First-principles data

| Compound | Symmetry | Case | Functional | Remark | Result |
|---|---|---|---|---|---|
| Ni1 Si1 V1 | F-43m, no. 216 | (110) face, 7.7 Å slab | PBEsol | - | CBM depth below vacuum 4.88 eV |
| ordered Ni2Ge0.5Si0.5 | Pmn2_1, no. 31 | (100) face, 3.7 Å slab | PBEsol | - | specific surface energy 2.01 J/m2 |
| Ge1 Hf1 O8 Si1 Zr1 | I-4, no. 82 | - | PBEsol | doubtful: it includes the strain energy of another functional's geometry | formation enthalpy -2.95 eV/atom |
| ordered PbSe0.5S0.5 | P4/mmm, no. 123 | (110) face, 9.2 Å slab | LDA | - | VBM depth below vacuum 4.73 eV |
| Cd4MgZn3Se3Te5 | Pm | - | PBEsol | - | me* 0.08 m0 |
| NbWS4 | Pm | sheet, 2 layers | PBE+D3(BJ) | - | mean nearest-neighbour (NN) spacing 2.427 Å; geometric thickness (center to center of the outermost atoms) 9.111 Å; mean interlayer d-spacing 5.936 Å |
| Cl4 Fe1 Mn1 | C2/m, no. 12 | sheet, 1L | PBE | - | total magnetic moment per atom 1.50 μ_B/atom |
| rutile VO2 | P42/mnm | - | PBE | - | density of electronic states g(E) within roughly 0.2 eV on either side of the Fermi level 0.511 states/eV per atom; spin polarization near the Fermi level 96.63 %; highest spin moment of any atom 1.051 μB |